Calculated properties

In the lab, unstrained Sc2Si2O7 (C2/m) shows a refractive index of 1.785 (at 589 nm, middle principal value). Calculations on thortveitite (Sc2Si2O7) (C2/m) (+0.5% uniaxial strain along [001]) with GGA-PBEsol yield a lowest optical phonon at the zone centre (negative if imaginary) of 136.9 cm⁻¹, a mean electronic relative permittivity of 3.596 and a long-wavelength refractive index (mean over directions) of 1.896. With rVV10, we obtain for Si2Sb2TeSe5 (P1) a lowest optical phonon at the zone centre (negative if imaginary) of 36.56 cm⁻¹. Calculations on Zn4BeSe5 (R3m) with GGA-PBEsol yield a lowest optical phonon at the zone centre (negative if imaginary) of 39.11 cm⁻¹, a mean electronic relative permittivity of 7.098, a mean lattice thermal conductivity at 300 K of 14.46 W/(m K), a lattice thermal conductivity across the c axis at 300 K of 15.67 W/(m K), a mean lattice thermal conductivity at 300 K with a single isotope of each element of 15.14 W/(m K) and a long-wavelength refractive index (mean over directions) of 2.664. Calculations on Tl2ZnSiSe4 (I-42m) with SOGGA11 (remark: doubtful: it relaxed to a cell whose proportions differ from the given one's by over 8%) yield a lowest optical phonon at the zone centre (negative if imaginary) of -76.19 cm⁻¹. Calculations on Ga3ZnY4 (P4/mmm) with GGA-PBEsol yield a lowest optical phonon at the zone centre (negative if imaginary) of 59.47 cm⁻¹, a resistivity from phonons at 300 K (in the basal plane) of 29.77 μΩ cm, a resistivity from phonons at 300 K (along c) of 29.79 μΩ cm, an electron-phonon coupling constant λ of 0.268 and an electrons' mean free path at 300 K of 7.878 nm. Calculations on La6N2Se3S (C2) with PET-OMat-S (machine-learned potential) yield a lowest optical phonon at the zone centre (negative if imaginary) of 29.38 cm⁻¹. Calculations on BaPt2As (I-42d) (-2% uniaxial strain along [110]) with r²SCAN yield a lowest optical phonon at the zone centre (negative if imaginary) of 16.17 cm⁻¹. Calculations on MoPt (Pmma) (-0.8% biaxial strain in the (010) plane) with r²SCAN yield a lowest optical phonon at the zone centre (negative if imaginary) of 96.61 cm⁻¹. With GGA-PBEsol, we obtain for pyrochlore V2Lu2O7 (Fd-3m) (3 GPa) a lowest optical phonon at the zone centre (negative if imaginary) of -311.2 cm⁻¹. Calculations on SrSn3S4 (R-3m) with GGA-PBEsol yield a lowest optical phonon at the zone centre (negative if imaginary) of 34.07 cm⁻¹. With r²SCAN, we obtain for Bi2OS2 (Ibam) (+1.5% shear strain between [100] and [001]) a lowest optical phonon at the zone centre (negative if imaginary) of -67.68 cm⁻¹, a mean electronic relative permittivity of 10.67 and a long-wavelength refractive index (mean over directions) of 3.266. With Stillinger-Weber (force field), we obtain for Hg2ZnSe3 (P3m1) (at 4 GPa) a lowest optical phonon at the zone centre (negative if imaginary) of 40.46 cm⁻¹. With r²SCAN, we obtain for thorium oxyfluoride (Pmmn) a lowest optical phonon at the zone centre (negative if imaginary) of 19.52 cm⁻¹. With PET-MAD-S 1.6 (machine-learned potential), we obtain for Cu3Ba2S5 (Cmmm) (+1% (001) biaxial strain) a lowest optical phonon at the zone centre (negative if imaginary) of 37.54 cm⁻¹. With GGA-PBEsol, we obtain for TiMoRu3Ni3 (P4mm) a lowest optical phonon at the zone centre (negative if imaginary) of 127.6 cm⁻¹, a resistivity from phonons at 300 K (in the basal plane) of 23.20 μΩ cm, a resistivity from phonons at 300 K (along c) of 29.45 μΩ cm and an electrons' mean free path at 300 K of 5.045 nm. With r²SCAN, we obtain for AuLiIn2O4 (P-6m2) (at 4 GPa) a lowest optical phonon at the zone centre (negative if imaginary) of -159.1 cm⁻¹. Calculations on NaInSnF6 (P312) with SevenNet-0 (machine-learned potential) yield a lowest optical phonon at the zone centre (negative if imaginary) of 45.64 cm⁻¹. With MACE-MPA-0 (machine-learned potential), we obtain for YFe2GeSi (I4mm) (+0.75% biaxial strain in the (001) plane) a lowest optical phonon at the zone centre (negative if imaginary) of 110.8 cm⁻¹. With MACE-MPA-0 (machine-learned potential), we obtain for NbBiBa2O6 (C2/m) a lowest optical phonon at the zone centre (negative if imaginary) of 37.95 cm⁻¹. Calculations on Zn4Si (Im-3m) with PET-MAD-S 1.6 (machine-learned potential) yield a lowest optical phonon at the zone centre (negative if imaginary) of -49.46 cm⁻¹. With GGA-PBEsol, we obtain for Zr2NTe (P6_3/mmc) a lowest optical phonon at the zone centre (negative if imaginary) of 86.69 cm⁻¹, a resistivity from phonons at 300 K (in the basal plane) of 24.70 μΩ cm, a resistivity from phonons at 300 K (along c) of 18.91 μΩ cm, an electron-phonon coupling constant λ of 0.434 and an electrons' mean free path at 300 K of 6.686 nm. Calculations on Y2SSe2 (R-3m) with PET-OMAD-S+D3(BJ) (machine-learned potential) yield a lowest optical phonon at the zone centre (negative if imaginary) of 68.51 cm⁻¹. With r²SCAN, we obtain for In4PAsSb2 (Pmm2) (+1% equibiaxial strain in (001), other strain components zero) a lowest optical phonon at the zone centre (negative if imaginary) of 38.85 cm⁻¹. Calculations on K2H2Se (C2/c) with LDA yield a lowest optical phonon at the zone centre (negative if imaginary) of -101.4 cm⁻¹. With PET-OMat-S (machine-learned potential), we obtain for Au2Rb2Se3S (Amm2) a lowest optical phonon at the zone centre (negative if imaginary) of 16.43 cm⁻¹. With r2SCAN+rVV10, we obtain for Sn2CdI6 (C2/m) (+0.5% uniaxial strain parallel to [100]) a lowest optical phonon at the zone centre (negative if imaginary) of 20.75 cm⁻¹. With HSE06, we obtain for CuFr2Cl5 (P4/mmm) a lowest optical phonon at the zone centre (negative if imaginary) of 34.90 cm⁻¹. Calculations on AlCsSeS (Ama2) (-0.5% uniaxial strain parallel to [001]) with r²SCAN yield a lowest optical phonon at the zone centre (negative if imaginary) of 28.51 cm⁻¹, a mean electronic relative permittivity of 3.182 and a long-wavelength refractive index (mean over directions) of 1.784. Calculations on Cs2CaH2F2 (I4/mmm) (at 2 GPa) with GGA-PBEsol yield a lowest optical phonon at the zone centre (negative if imaginary) of 54.79 cm⁻¹, a mean electronic relative permittivity of 3.007, a long-wavelength refractive index (mean over directions) of 1.734 and a birefringence (extraordinary less ordinary index) of -0.016. With r²SCAN, we obtain for Ga2Pd (Fm-3m) a lowest optical phonon at the zone centre (negative if imaginary) of 155.9 cm⁻¹. Calculations on Pt2Co5Mn (I4/mmm) with MACE-MPA-0 (machine-learned potential) yield a lowest optical phonon at the zone centre (negative if imaginary) of 31.43 cm⁻¹. Calculations on CrB-type YGe (-3.6% uniaxial strain parallel to [100]) with r²SCAN yield a lowest optical phonon at the zone centre (negative if imaginary) of 109.7 cm⁻¹.